Computed values

With r²SCAN+U+rVV10, we obtain for LiMo$_2$O$_4$ [Imma, orthorhombic] a ΔH$_f$ of -2.02 eV per atom.

Calculations on the (11$\bar{2}$) facet of Ta$_{11}$OsSi$_{24}$ [C2, monoclinic] with r²SCAN yield a surface energy per unit area of 2.01 J/m².

With r²SCAN, we obtain for the (112) facet of LiLaCuGe$_2$ [I$\bar{4}$m2, tetragonal] (remark: on (112), N next to La and Li, H to Ge, La and Li) a r²SCAN co-adsorption energy of adjacent NH$_3$ fragments of -1.05 eV.

With r²SCAN, we obtain for A15 Zr$_3$Au an elongation of the Wulff polyhedron of 1, an ECS flatness of 1, a mean specific surface energy of the Wulff polyhedron of 1.861 J/m², a formation energy of a 5 nm nanoparticle of -0.079 eV per atom and an equilibrium crystal shape (ECS) sphericity Ψ of 0.98.

Calculations on an interstitial gallium atom (Ga$_{\mathrm{i}}$) in TlI-type tin monosulfide with the study of a defect (r²SCAN+rVV10, against HSE06's band edges) yield a formation energy of the defect with the Fermi level at mid-gap, under growth conditions that favour it of 1.98 eV and an interstitial formation energy at mid-gap (elemental reference) of 1.33 eV.

With r²SCAN, we obtain for a neutral vacant nitrogen site (Va$_{\mathrm{N}}$) in Ti$_5$Al$_2$CN$_2$ [R$\bar{3}$m, rhombohedral] a net moment change per monovacancy (ΔM$_{vac}$) of 0.00 Bohr magnetons.

With r²SCAN, we obtain for ZrPtGa [P$\bar{6}$2c, hexagonal] a cell volume per atom of 17.6 Å3/atom.

With HSE06, as a correction to r²SCAN+U+rVV10, we obtain for the (0001) facet of SrNi$_2$(AsO$_4$)$_2$ [R$\bar{3}$, rhombohedral] a HSE06 ionization potential of 6.54 eV and an E$_{vac}$ − E$_{CBM}$ (HSE06, most stable face) of 1.69 eV.

Calculations on the (120) facet of MoPt$_2$Si$_3$ [Pmc2$_1$, orthorhombic] with r²SCAN yield a surface energy per unit area of 1.88 J/m².

With r²SCAN+rVV10, we obtain for cyanogen [Pbca, orthorhombic] a cell volume per atom of 16.0 Å3/atom.

Calculations on DyHO [R$\bar{3}$m, rhombohedral] with DD-r²SCANH (remark: 4f levels left out) yield a calculated E$_{gap}$ of 4.86 eV.

With r²SCAN+rVV10, we obtain for SrPb$_3$S$_4$ [Cmmm, orthorhombic] a density of 6.55 g/cm3, a signed distance to the hull of all other phases (positive above) of 10 meV per atom and an E$_{coh}$ per atom of 4.07 eV per atom.

Calculations on Ti$_2$Nb$_2$C$_3$ [R$\bar{3}$m, rhombohedral] with r²SCAN yield a density of 6.35 g/cm3, a signed distance to the hull of all other phases (positive above) of -4 meV per atom, an E$_{coh}$ per atom of 7.26 eV per atom and a density of states at the Fermi level of 0.22 per eV per atom.

With r²SCAN, we obtain for HfIr$_2$ [I4$_1$/amd, tetragonal] a current spin polarisation (positive for majority spin) of 0.00 %, a minimum plasma frequency over all directions of 2.84 eV, a free-carrier plasma frequency along the direction where it is highest of 5.48 eV, a ρλ of 11.5 10⁻¹⁶ Ω m², a resistivity times electron mean free path along the axis where the product is smallest of 8.7 10⁻¹⁶ Ω m² and a resistivity–mean free path product along the least favorable axis of 32.3 10⁻¹⁶ Ω m².

Calculations on platinum with r²SCAN yield a bulk modulus B$_0$ of 272 GPa. When it is measured, the bulk modulus is 276 GPa (fcc).

Calculations on SrAl$_3$ [P6$_3$/mmc, hexagonal] with r²SCAN yield a cell volume per atom of 21.9 Å3/atom.

Calculations on Y$_{12}$Co$_6$Te [Im$\bar{3}$, cubic] with r²SCAN yield a magnetization M of 0.10 μB per atom.

With G0W0 from r²SCAN, we obtain for K$_2$P [R$\bar{3}$m, rhombohedral] a calculated min. direct gap (G0W0, incl. SOC) of 1.02 eV and a smallest vertical gap minus band gap by single-shot GW including spin-orbit effects of 0.13 eV.

Calculations on CdGaSbTe [Pmn2$_1$, orthorhombic] with r²SCAN yield a bulk modulus B$_0$ of 45 GPa.

Calculations on the (11$\bar{2}$0) facet of Zr$_3$N$_2$ [R$\bar{3}$c, rhombohedral] with GGA-PBEsol yield a work function of 3.25 eV.

With r²SCAN, we obtain for the (112) facet of La$_3$Pd$_4$Ga$_7$ [C2/m, monoclinic] a surface energy per unit area of 0.95 J/m².

With r²SCAN, we obtain for rubidium-intercalated graphite (RbC$_8$) a cell volume per atom of 13.3 Å3/atom.

With GGA-PBEsol, we obtain for AuTi$_5$N$_4$ [P6$_3$/mmc, hexagonal] a ΔH$_f$ of -1.64 eV per atom.

With r²SCAN, we obtain for a neutral Rh vacancy in ScRh3 [Pm-3m] a net moment change per monovacancy (ΔM$_{vac}$) of 0.00 Bohr magnetons.

Calculations on Sc$_{31}$CrAg$_{32}$ [Im$\bar{3}$m, cubic] with r²SCAN yield a cell volume per atom of 19.8 Å3/atom.

Calculations on the (100) facet of praseodymium gallate [Pnma, orthorhombic] with band alignment in G0W0 (on r²SCAN's bands) (remark: about 0.7 eV less on a face of like energy; 4f levels left out) yield a G0W0 ionization potential of the most stable surface of 8.15 eV and a one-shot GW electron affinity at the most stable facet of 2.02 eV.

Calculations on HgAs$_2$ [C2/m, monoclinic] with r²SCAN+D4 yield a cell volume per atom of 24.6 Å3/atom.

With r²SCAN+rVV10, we obtain for KSnAs [P6$_3$mc, hexagonal] a bulk modulus B$_0$ of 31 GPa.

Calculations on Li$_2$CuGe [F$\bar{4}$3m, cubic] with r²SCAN yield a density of 4.83 g/cm3, a signed distance to the hull of all other phases (positive above) of -24 meV per atom, an E$_{coh}$ per atom of 3.06 eV per atom and a density of states at the Fermi level of 0.25 per eV per atom.

Calculations on silicon monotelluride [R3m, rhombohedral] with HSE yield a calculated E$_{gap}$ of 0.16 eV. Measurements on SiTe (amorphous) find an optical gap of 1.24 eV (mobility edge to mobility edge transition, pump-probe reflectivity).

With r²SCAN+rVV10, we obtain for Bi4Te3S3 [R-3m] a ΔH$_f$ of -0.35 eV per atom.

With r²SCAN, we obtain for CrCuAl [P4/nmm, tetragonal] a current spin polarisation (positive for majority spin) of 0.00 %, a minimum plasma frequency over all directions of 2.05 eV, a free-carrier plasma frequency along the direction where it is highest of 2.13 eV, a ρλ of 24.8 10⁻¹⁶ Ω m², a resistivity times electron mean free path along the axis where the product is smallest of 21.1 10⁻¹⁶ Ω m² and a resistivity–mean free path product along the least favorable axis of 27.1 10⁻¹⁶ Ω m².